We ran r2SCAN+rVV10 on rescaled rev-vdW-DF2 geometries on subsurface F interstitial at the Si-terminated TaSi2(10-12) surface (fluorine overlayer of 9.8 atoms/nm² (10 per cell), most loosely bound atom at its most stable interstitial site within a depth of 2.15 Å, others left adsorbed) (remark: the same calculation in rev-vdW-DF2 missed its lab check on pure metals; the layer reconstructs the surface, and other reconstructions may be lower; metastable, as a structure with a displaced host atom lies over 1 eV lower; reference state: metastable, as a structure with a displaced host atom lies lower) and found that its relative energy (on-surface fluorine taken as zero) is 3.26 eV.

We ran RPBE on rescaled rev-vdW-DF2 geometries on subsurface F_i at the Si-terminated C49-TiSi2(021) surface (axes a < c < b, the most weakly bound atom of an adsorbed layer of 9.8 F atoms/nm² (8 per cell), with the others left on the surface, most stable site 2.37 to 4.73 Å deep) (remark: the same calculation in rev-vdW-DF2 missed its lab check on pure metals; the real surface would probably be partly covered by its own adatoms) and found that its relative energy (on-surface fluorine taken as zero) is 3.46 eV.

We ran rev-vdW-DF2 on subsurface interstitial F under the Al-terminated RuAl(100) surface (the most weakly bound atom of an adsorbed layer of 5.6 F atoms/nm² (4 per cell), with the others left on the surface, most stable site up to 2.15 Å deep) (remark: this method missed its lab check on pure metals; metastable, as a structure with another adatom moved lies lower; reference state: has an imaginary mode, so a lower structure may lie near) and found that its relative energy (on-surface fluorine taken as zero) is 4.97 eV.